DFT results

Crystal  Space group  Case  Method  Remark  EA [eV]  measured
CdMg2S5Zn2  R3m  (11-20) surface, 5.9 Å thin film  PBEsol  -  3.49  -
S5Sc4Se  -  neutral vacancy on the sulfur sublattice (site 3 of 5) in a sheet, 30 atoms per supercell  PBE  doubtful  5.00  -
LaO3Y  P3m1  (11-20) surface, 3.8 Å thin film  PBE  -  1.51  -
MoS3SeW  Pm  two-dimensional crystal, 1 ML  r2SCAN+rVV10  doubtful  4.15  -
AlSb  F-43m  (110) surface, 13.2 Å film  LDA  -  4.31  electron affinity = 3.65 eV (single crystal, (110) face, photoelectric threshold minus gap)
Bi2GeSe2Te2  R3m  two-dimensional crystal, 1 ML  vdW-DF-C09  doubtful  4.67  -
InS2Se2Ta  P2_1/c  (001) surface, 6.3 Å thin film  rev-vdW-DF2  -  4.98  -
F6NaP  Fm-3m  (001) surface, 11.7 Å thin film  PBEsol  -  2.21  -